According to DFT (r2SCAN), HfLiNi intermetallic (space group I4mm) has a formation energy of -0.03 eV/atom. At the DFT (r2SCAN) level, HfTiPd6Zn4 (space group I4/mmm) shows a density of 10.53 g/cm³, a mean distance to the nearest neighbour of 2.661 Å, a lattice constant a of 4.166 Å, a lattice constant c of 20.46 Å, a mean distance from Ti to its 12 nearest neighbours of 2.858 Å and a mean distance from Hf to its 12 nearest neighbours of 2.858 Å. At the DFT (r2SCAN) level, ordered In₀.₇₅Ga₀.₂₅P₀.₅As₀.₅ (space group Amm2) shows a lattice constant a of 4.158 Å, a lattice constant b of 8.351 Å, a lattice constant c of 11.82 Å, a density of 5.065 g/cm³ and a mean distance to the nearest neighbour of 2.501 Å. According to r2SCAN+SOC, SnRaCl₃F₃ (space group P1) (remark: doubtful) has a hole mass (harmonic mean over directions) of 5.777 m_e. According to PET-OMAD-S (machine-learned potential), ordered Sn₀.₂₅Ge₀.₇₅O₂ (space group Cmmm) has a shear modulus (Hill average) of 109.1 GPa, a Young's modulus (Hill average) of 279.3 GPa, a Poisson's ratio (Hill average) of 0.280, a longitudinal speed of sound in a polycrystal of 7.485 km/s, a transverse speed of sound in a polycrystal of 4.138 km/s and an elastic Debye temperature of 635.3 K. According to PET-OMAD-S (machine-learned potential), Sc7InN8 (space group P4/mmm) (remark: without LO-TO splitting) has a highest zone-center phonon frequency of 621 cm-1. According to PET-MAD-S 1.6 (machine-learned potential), InBN₂ (space group P4̄m2) (-1.5% (110) biaxial strain) has a volume of 9.8 Å³/atom. At the DFT (PBEsol) level, the beryllium magnesium selenide BeMgSe₂ (space group I4̄2d) shows a mean electron effective mass of 0.38 m_e.